Simulation summary

Compound, Case, Method, Remark, Result
RhO2* → RhO* + O* on Rh(211), -, r2SCAN+rVV10//rev-vdW-DF2, the same calculation in rev-vdW-DF2 missed its lab check; the slab's lower magnetic state isn't used, reaction barrier measured from the adsorbed reactant 0.30 eV
breakdown of CHCCHCCH already adsorbed on molybdenum (321) into CHCCH* and CHC*, -, optB88-vdW//rev-vdW-DF2, the same calculation in rev-vdW-DF2 missed its lab check, reaction barrier measured from the adsorbed reactant 0.93 eV
the reaction AlHI2* → AlHI* + I* on Al/Sc-terminated Al3Sc(111), -, RPBE//rev-vdW-DF2, -, reaction barrier measured from the adsorbed reactant 0.11 eV; transition-state energy relative to the gas-phase reactant -1.13 eV
reaction Ta(N(CH3)2)4(NH3)* → Ta(N(CH3)2)4* + NH3* on N-terminated ε-TaN(10-11), -, r2SCAN+rVV10//rev-vdW-DF2, the same calculation in rev-vdW-DF2 missed its lab check, reaction barrier measured from the adsorbed reactant 0.43 eV
BH3* → BH2* + H* on Co(0001), -, r2SCAN+rVV10//rev-vdW-DF2, the same calculation in rev-vdW-DF2 missed its lab check, reaction barrier measured from the adsorbed reactant 0.33 eV; transition-state energy relative to the gas-phase reactant -2.11 eV
the reaction TiCpCl2* → TiCpCl* + Cl* on Al-terminated γ-TiAl(110), -, rev-vdW-DF2, this method missed its lab check, reaction barrier measured from the adsorbed reactant 0.31 eV
reaction AlH(iPr-amd)* → Al(iPr-amd)* + H* on Al-terminated θ-CuAl2(001), "iPr-amd: N,N'-diisopropylacetamidinate", RPBE//rev-vdW-DF2, the top lies below the separated reactants or products, reaction barrier measured from the adsorbed reactant -0.27 eV
the reaction CH3CH2CH2C* → CH3CH2CHC* + H* on Al-terminated Al3Ti(110), -, optB88-vdW//rev-vdW-DF2, the same calculation in rev-vdW-DF2 missed its lab check, reaction barrier measured from the adsorbed reactant 0.60 eV